Relaxed structures from a DFT study of interstitial H at the C core of the 90° Shockley partial in SiC (F-43m)

They can include metastable forms and reference structures, such as a clean host or a free molecule. Learned potentials proposed many of the starting structures, and made any amorphous part.

The defect in the dipole's cell (C288HSi288, charge -1), relaxed in r2SCAN:
577
Lattice="15.0888 -15.1411 0.0158 16.9147 15.1411 -0.0209 0 0 12.3218" pbc="T T T"
Si 17.46 -12.283 0.011
C 17.397 -10.396 0.009
Si 13.837 -9.779 0.009
C 8.439 -7.889 0.013
C 13.822 -7.884 0.008
C 19.138 -7.866 0.007
Si 15.606 -7.255 0.009
Si 20.909 -7.246 0.005
C 15.638 -5.365 0.011
C 20.929 -5.375 0.013
Si 22.705 -4.773 0.024
Si 6.6 -4.697 0.009
Si 12.085 -4.719 0.004
Si 17.424 -4.734 0.011
C 22.757 -2.891 0.031
C 27.868 -2.924 0.006
C 6.525 -2.805 0.005
C 12.186 -2.826 0.004
C 17.514 -2.848 0.015
Si 2.88 -2.195 0.009
Si 14.023 -2.2 0.009
Si 19.304 -2.218 0.014
C 2.625 -0.308 0.031
C 14.274 -0.317 0.011
C 19.487 -0.329 0.022
Si 0.82 0.321 0.002
Si 16.071 0.32 0.005
Si 21.293 0.28 0.011
Si 6.051 0.363 0.017
C 16.267 2.209 0.007
C 21.642 2.164 0.009
C 27.279 2.16 0.004
C 11.067 2.347 -0.004
Si 23.53 2.72 0.049
Si 18.07 2.841 0.007
Si 12.82 2.898 0.004
C 18.148 4.733 0.005
C 23.541 4.663 0.019
C 12.866 4.763 0.007
Si 25.345 5.317 -0.002
Si 14.628 5.377 0.005
Si 19.946 5.354 0.007
C 9.342 7.247 -0.003
C 14.638 7.253 0.004
C 19.965 7.253 0.001
Si 11.107 7.856 0.017
Si 16.402 7.887 -0.002
Si 21.756 7.883 0.003
C 11.09 9.715 0.04
C 16.368 9.773 -0.008
C 21.732 9.787 -0.007
Si 12.836 10.355 0.001
Si 18.131 10.409 -0.01
C 18.038 12.298 -0.019
Si 14.488 12.907 -0.017
Si 24.535 -2.319 0.141
Si 10.906 0.501 0.142
C 25.056 -0.502 0.555
Si 8.808 0.507 1.169
C 26.599 -0.495 1.306
C 13.063 -12.934 1.544
Si 14.82 -12.294 1.549
C 14.742 -10.404 1.548
C 20.032 -10.364 1.533
Si 11.129 -9.808 1.548
Si 16.508 -9.769 1.549
C 11.128 -7.889 1.546
C 16.492 -7.883 1.548
C 21.777 -7.878 1.541
Si 12.927 -7.256 1.549
Si 18.262 -7.247 1.548
C 18.29 -5.367 1.55
C 7.548 -5.3 1.546
Si 9.364 -4.664 1.508
C 9.406 -2.734 1.451
Si 26.972 -2.329 1.541
Si 11.331 -2.153 1.531
C 22.125 -0.377 1.514
Si 30.206 0.312 1.515
C 3.263 2.23 1.533
C 13.64 2.217 1.547
C 8.445 2.321 1.469
Si 26.268 2.72 1.54
Si 15.418 2.848 1.549
Si 4.983 2.907 1.518
Si 10.197 2.949 1.528
C 15.492 4.735 1.546
C 26.241 4.663 1.534
C 10.218 4.797 1.54
Si 6.698 5.407 1.51
Si 11.989 5.381 1.546
Si 17.272 5.368 1.545
C 22.666 7.248 1.545
C 17.291 7.259 1.54
Si 13.751 7.871 1.545
Si 19.071 7.891 1.54
C 13.723 9.744 1.543
C 19.044 9.787 1.533
Si 15.47 10.393 1.533
Si 20.823 10.429 1.532
C 15.387 12.276 1.521
Si 17.121 12.929 1.522
C 16.914 14.821 1.522
Si 23.549 -7.287 1.551
Si 7.543 -7.236 1.555
C 12.961 -5.355 1.551
C 23.545 -5.442 1.559
Si 25.298 -4.835 1.615
Si 14.765 -4.731 1.552
Si 20.066 -4.748 1.551
C 20.14 -2.867 1.55
C 3.83 -2.814 1.553
C 14.863 -2.839 1.558
Si 21.917 -2.266 1.558
Si 16.676 -2.204 1.556
Si 5.612 -2.144 1.567
C 5.342 -0.256 1.614
C 11.745 -0.301 1.594
C 16.878 -0.317 1.56
Si 3.486 0.344 1.563
Si 13.487 0.326 1.567
Si 18.68 0.317 1.553
C 24.376 2.099 1.641
C 18.934 2.206 1.552
Si 20.774 2.818 1.555
C 20.835 4.719 1.552
Si 22.65 5.319 1.561
C 11.992 7.241 1.554
C 25.269 -2.995 1.694
Si 23.904 0.223 1.82
C 9.085 -0.277 2.895
Si 27.417 0.262 2.935
Si 8.597 -2.105 3.023
C 29.3 -0.337 3.001
Si 21.33 0.27 3.05
Si 7.576 2.951 3.018
C 7.579 4.805 3.046
Si 14.476 12.915 3.047
C 15.722 -12.925 3.088
Si 17.468 -12.284 3.093
C 12.052 -10.422 3.085
C 17.398 -10.4 3.088
Si 13.835 -9.783 3.087
Si 19.151 -9.757 3.083
C 8.44 -7.886 3.093
C 13.823 -7.887 3.087
C 19.133 -7.885 3.086
Si 15.608 -7.255 3.088
Si 20.897 -7.269 3.084
Si 10.234 -7.234 3.083
C 15.643 -5.366 3.089
C 20.904 -5.413 3.09
C 10.254 -5.304 3.072
Si 22.672 -4.841 3.093
Si 12.076 -4.706 3.09
Si 17.43 -4.733 3.09
Si 6.652 -4.64 3.092
C 22.674 -3.017 3.09
C 27.861 -2.908 3.086
C 12.155 -2.807 3.102
C 17.527 -2.846 3.091
C 6.647 -2.67 3.091
Si 2.874 -2.198 3.087
Si 14.012 -2.192 3.101
Si 19.32 -2.219 3.091
C 2.636 -0.307 3.088
C 14.269 -0.308 3.128
C 19.524 -0.331 3.082
Si 0.838 0.323 3.071
Si 10.855 0.347 3.096
Si 16.07 0.325 3.111
C 11.009 2.237 3.064
C 16.27 2.214 3.092
C 21.647 2.161 3.108
C 27.249 2.163 3.051
C 5.822 2.354 3.07
Si 18.072 2.847 3.091
Si 29.036 2.817 3.054
Si 12.785 2.853 3.081
C 12.845 4.732 3.085
C 18.152 4.74 3.087
C 23.543 4.678 3.121
Si 25.349 5.323 3.081
Si 9.342 5.403 3.076
Si 14.617 5.361 3.085
Si 19.951 5.363 3.089
C 14.632 7.241 3.083
C 9.34 7.255 3.084
C 19.975 7.268 3.081
Si 11.111 7.847 3.098
Si 16.398 7.881 3.08
Si 21.771 7.902 3.081
C 11.098 9.696 3.118
C 16.367 9.767 3.073
C 21.763 9.828 3.073
Si 12.834 10.356 3.085
Si 18.129 10.405 3.071
C 18.036 12.294 3.062
Si 24.361 -2.349 3.244
Si 6.015 0.504 3.216
Si 23.53 2.749 3.174
C 23.85 -0.516 3.692
Si 8.104 0.513 4.254
C 22.311 -0.498 4.421
C 26.761 -0.383 4.505
C 13.044 -12.939 4.616
Si 14.811 -12.301 4.625
C 14.737 -10.409 4.628
C 20.03 -10.36 4.633
Si 11.149 -9.784 4.626
Si 16.505 -9.772 4.628
C 11.14 -7.874 4.622
C 16.49 -7.886 4.629
C 21.779 -7.876 4.625
Si 18.26 -7.251 4.627
Si 23.549 -7.278 4.64
Si 7.542 -7.235 4.634
Si 12.935 -7.249 4.626
C 12.97 -5.353 4.625
C 18.288 -5.372 4.63
C 23.547 -5.426 4.646
C 7.548 -5.302 4.632
Si 20.064 -4.76 4.63
Si 9.362 -4.665 4.624
Si 14.774 -4.729 4.629
C 20.137 -2.887 4.631
C 3.813 -2.833 4.622
C 14.879 -2.841 4.632
C 9.398 -2.736 4.621
Si 21.915 -2.324 4.619
Si 26.97 -2.275 4.61
Si 16.694 -2.203 4.633
Si 5.578 -2.145 4.628
C 16.923 -0.317 4.636
Si 3.425 0.336 4.647
Si 18.731 0.317 4.626
Si 30.165 0.307 4.562
C 3.257 2.23 4.623
C 13.626 2.221 4.629
C 18.938 2.208 4.63
C 8.435 2.323 4.553
Si 15.413 2.849 4.628
Si 20.77 2.82 4.632
Si 26.341 2.802 4.624
Si 4.979 2.913 4.622
Si 10.191 2.904 4.602
C 15.488 4.736 4.627
C 20.835 4.723 4.631
C 26.28 4.71 4.615
C 10.214 4.769 4.612
Si 22.645 5.338 4.643
Si 6.699 5.406 4.597
Si 11.984 5.368 4.626
Si 17.27 5.367 4.626
C 11.991 7.229 4.633
C 17.289 7.256 4.622
C 22.663 7.259 4.626
Si 13.75 7.865 4.623
Si 19.069 7.887 4.621
C 13.724 9.736 4.618
C 19.04 9.78 4.612
Si 15.468 10.395 4.61
Si 20.817 10.42 4.612
C 15.382 12.284 4.593
Si 17.118 12.931 4.597
C 16.903 14.824 4.58
Si 25.308 -4.829 4.671
C 25.287 -2.981 4.709
Si 11.287 -2.155 4.656
C 5.168 -0.282 4.683
C 11.559 -0.269 4.702
Si 13.417 0.34 4.659
C 24.56 2.139 4.717
Si 25.009 0.248 4.899
C 7.826 -0.283 5.963
Si 27.58 0.256 6.049
C 27.862 -2.924 6.145
Si 8.318 -2.138 6.095
C 19.627 -0.334 6.121
C 29.378 -0.341 6.113
Si 21.522 0.261 6.083
C 21.687 2.162 6.144
C 27.274 2.155 6.149
C 5.874 2.259 6.146
Si 29.045 2.825 6.147
Si 7.586 2.939 6.106
C 7.578 4.794 6.132
C 18.038 12.298 6.142
Si 14.48 12.905 6.131
C 15.712 -12.926 6.168
Si 17.459 -12.283 6.172
C 12.056 -10.416 6.167
C 17.397 -10.395 6.17
Si 13.837 -9.779 6.17
Si 19.149 -9.738 6.165
C 8.442 -7.882 6.174
C 13.824 -7.883 6.168
C 19.139 -7.865 6.167
Si 15.609 -7.253 6.17
Si 10.24 -7.243 6.164
Si 20.909 -7.246 6.166
C 15.645 -5.362 6.171
C 20.93 -5.375 6.173
C 10.27 -5.329 6.151
Si 22.705 -4.775 6.188
Si 6.601 -4.697 6.171
Si 12.088 -4.716 6.165
Si 17.435 -4.73 6.172
C 22.76 -2.895 6.188
C 6.525 -2.804 6.167
C 12.188 -2.824 6.166
C 17.539 -2.842 6.172
Si 2.879 -2.195 6.17
Si 14.027 -2.197 6.17
Si 19.343 -2.215 6.168
C 2.623 -0.308 6.192
C 14.279 -0.314 6.172
Si 0.818 0.321 6.162
Si 16.079 0.324 6.164
Si 6.052 0.363 6.179
C 16.269 2.213 6.168
C 11.065 2.348 6.159
Si 18.074 2.844 6.167
Si 23.548 2.755 6.21
Si 12.818 2.9 6.167
C 18.149 4.735 6.167
C 23.548 4.685 6.178
C 12.864 4.764 6.169
Si 25.352 5.327 6.159
Si 9.343 5.392 6.152
Si 14.627 5.379 6.167
Si 19.948 5.354 6.17
C 9.34 7.246 6.162
C 14.637 7.254 6.166
C 19.966 7.253 6.164
Si 11.109 7.846 6.173
Si 16.401 7.889 6.161
Si 21.756 7.885 6.165
C 11.093 9.698 6.188
C 16.367 9.774 6.153
C 21.732 9.788 6.155
Si 12.834 10.351 6.154
Si 18.13 10.409 6.151
Si 24.541 -2.328 6.299
Si 10.904 0.503 6.305
C 25.08 -0.508 6.656
Si 8.808 0.508 7.332
C 26.617 -0.506 7.423
C 9.407 -2.733 7.612
C 8.444 2.322 7.631
C 13.055 -12.937 7.701
Si 14.814 -12.297 7.709
C 14.74 -10.406 7.709
C 20.032 -10.362 7.694
Si 11.13 -9.808 7.709
Si 16.507 -9.769 7.71
C 11.13 -7.888 7.706
C 16.494 -7.882 7.709
C 21.777 -7.874 7.704
Si 12.929 -7.255 7.71
Si 23.546 -7.28 7.717
Si 7.544 -7.235 7.718
Si 18.265 -7.244 7.709
C 12.964 -5.353 7.711
C 18.297 -5.363 7.712
C 23.544 -5.433 7.726
C 7.549 -5.299 7.707
Si 9.365 -4.663 7.67
Si 14.77 -4.729 7.712
Si 20.076 -4.738 7.715
C 20.162 -2.858 7.714
C 3.828 -2.814 7.715
C 14.873 -2.837 7.715
Si 26.974 -2.336 7.687
Si 11.332 -2.152 7.691
Si 16.692 -2.203 7.709
Si 21.95 -2.244 7.731
Si 5.611 -2.144 7.729
C 22.196 -0.365 7.684
C 16.918 -0.317 7.696
Si 3.484 0.345 7.724
Si 13.488 0.328 7.726
Si 18.748 0.31 7.675
Si 30.181 0.308 7.664
C 3.263 2.231 7.694
C 13.64 2.219 7.707
C 18.954 2.2 7.699
Si 26.266 2.719 7.698
Si 20.796 2.8 7.705
Si 4.983 2.908 7.679
Si 10.196 2.95 7.69
Si 15.419 2.85 7.709
C 15.492 4.737 7.707
C 20.844 4.708 7.706
C 26.247 4.665 7.692
C 10.218 4.798 7.703
Si 22.655 5.321 7.724
Si 6.697 5.41 7.673
Si 11.988 5.382 7.708
Si 17.273 5.368 7.706
C 11.99 7.242 7.715
C 22.667 7.249 7.707
C 17.29 7.259 7.702
Si 13.748 7.874 7.706
Si 19.071 7.89 7.701
C 13.718 9.748 7.702
C 19.043 9.787 7.695
Si 15.465 10.396 7.692
Si 20.822 10.429 7.694
C 15.38 12.279 7.676
Si 17.115 12.931 7.679
C 16.898 14.822 7.674
Si 25.306 -4.851 7.76
C 25.293 -3.038 7.813
C 5.34 -0.256 7.775
C 11.746 -0.3 7.754
C 24.392 2.118 7.777
Si 24.021 0.225 7.964
C 9.085 -0.277 9.056
Si 27.39 0.24 9.107
C 15.718 -12.926 9.247
C 12.049 -10.429 9.247
C 17.398 -10.398 9.249
Si 13.832 -9.787 9.248
Si 19.153 -9.752 9.245
C 13.822 -7.889 9.248
C 19.137 -7.878 9.248
Si 15.607 -7.256 9.249
Si 20.903 -7.254 9.247
Si 10.234 -7.236 9.243
C 15.643 -5.367 9.25
C 10.254 -5.305 9.232
Si 12.077 -4.706 9.25
C 27.859 -2.903 9.247
C 17.528 -2.847 9.25
Si 2.87 -2.198 9.247
Si 8.597 -2.105 9.184
C 2.63 -0.306 9.247
C 19.519 -0.331 9.228
C 29.3 -0.337 9.161
Si 0.828 0.323 9.228
Si 21.333 0.271 9.223
C 11.01 2.238 9.225
C 16.276 2.211 9.246
C 27.238 2.15 9.213
C 5.822 2.355 9.231
Si 18.081 2.838 9.242
Si 29.026 2.805 9.216
Si 12.785 2.855 9.242
Si 7.576 2.953 9.179
C 12.844 4.734 9.247
C 18.155 4.734 9.243
C 7.579 4.807 9.207
Si 25.351 5.317 9.241
Si 9.342 5.406 9.238
Si 14.617 5.363 9.246
Si 19.955 5.355 9.245
C 14.63 7.244 9.245
C 9.339 7.258 9.246
C 19.976 7.263 9.24
Si 16.396 7.883 9.241
Si 21.771 7.9 9.243
C 16.363 9.77 9.234
C 21.763 9.826 9.234
Si 12.83 10.362 9.246
Si 18.126 10.406 9.232
C 18.032 12.295 9.221
Si 14.472 12.92 9.206
Si 17.466 -12.284 9.253
C 8.441 -7.889 9.254
C 20.916 -5.392 9.256
Si 22.686 -4.791 9.264
Si 17.431 -4.732 9.251
Si 6.652 -4.641 9.253
C 22.718 -2.946 9.275
C 12.157 -2.807 9.261
C 6.646 -2.67 9.252
Si 14.016 -2.192 9.257
Si 19.323 -2.218 9.25
C 14.28 -0.309 9.278
Si 10.856 0.347 9.256
Si 16.087 0.322 9.253
C 21.656 2.159 9.27
Si 23.541 2.731 9.325
C 23.546 4.67 9.281
Si 11.11 7.851 9.261
C 11.097 9.698 9.281
Si 24.466 -2.304 9.356
Si 6.015 0.505 9.377
C 24.48 -0.523 9.503
Si 8.104 0.514 10.414
H 22.989 -0.253 10.749
Si 30.159 0.303 10.727
C 8.436 2.324 10.713
C 16.902 14.824 10.743
C 13.04 -12.942 10.779
Si 14.808 -12.303 10.786
C 14.735 -10.411 10.789
C 20.031 -10.358 10.794
Si 11.147 -9.789 10.787
Si 16.504 -9.774 10.789
C 11.138 -7.878 10.783
C 16.488 -7.887 10.79
C 21.781 -7.871 10.786
Si 12.932 -7.252 10.787
Si 18.259 -7.251 10.788
Si 23.55 -7.268 10.799
Si 7.542 -7.239 10.795
C 12.967 -5.355 10.785
C 18.283 -5.375 10.793
C 23.552 -5.414 10.808
C 7.548 -5.305 10.792
Si 20.056 -4.757 10.794
Si 25.311 -4.811 10.836
Si 9.361 -4.667 10.784
Si 14.77 -4.732 10.789
C 20.117 -2.893 10.801
C 3.811 -2.833 10.782
C 14.874 -2.844 10.791
C 9.398 -2.737 10.781
Si 21.884 -2.3 10.805
Si 26.991 -2.267 10.792
Si 11.288 -2.156 10.815
Si 16.685 -2.206 10.79
Si 5.577 -2.145 10.788
C 21.922 -0.459 10.804
C 26.882 -0.383 10.754
C 5.166 -0.282 10.842
C 16.907 -0.321 10.79
Si 3.422 0.336 10.806
Si 13.424 0.338 10.814
Si 18.705 0.312 10.782
C 3.256 2.231 10.783
C 13.629 2.22 10.787
C 18.935 2.203 10.788
Si 15.417 2.845 10.784
Si 20.766 2.816 10.794
Si 26.336 2.79 10.789
Si 4.979 2.914 10.782
Si 10.191 2.905 10.763
C 15.49 4.733 10.785
C 20.833 4.719 10.791
C 26.278 4.702 10.778
C 10.214 4.77 10.772
Si 22.646 5.327 10.803
Si 6.7 5.41 10.757
Si 11.983 5.372 10.789
Si 17.273 5.364 10.783
C 11.989 7.235 10.797
C 17.289 7.254 10.78
C 22.663 7.252 10.787
Si 13.749 7.869 10.785
Si 19.07 7.885 10.78
C 13.721 9.741 10.782
C 19.039 9.779 10.771
Si 15.465 10.398 10.772
Si 20.816 10.42 10.772
C 15.378 12.286 10.757
Si 17.116 12.932 10.759
C 25.304 -2.968 10.884
C 11.563 -0.27 10.86
C 24.556 2.112 10.879
Si 25.107 0.224 10.987
C 7.825 -0.283 12.122
C 15.713 -12.926 12.329
C 12.057 -10.414 12.33
Si 19.149 -9.738 12.326
Si 10.237 -7.247 12.324
C 10.268 -5.332 12.312
Si 8.318 -2.138 12.255
C 29.41 -0.34 12.305
Si 27.623 0.267 12.268
C 5.874 2.259 12.306
Si 29.048 2.829 12.312
Si 7.586 2.939 12.265
C 7.579 4.794 12.291
Si 9.344 5.393 12.311
